The (010) surface plane of ordered Ta0.5Nb0.5Al3 [No. 12] (thickness t = 9.6 Å) was studied in PET-OMat-S (machine-learned potential), where its surface energy equals 1.92 J/m².

Within GGA-PBEsol, the neutral Cl self-interstitial in B1 AgCl (Ag-rich limit, 32-atom supercell) is found to have a formation energy of 1.45 eV.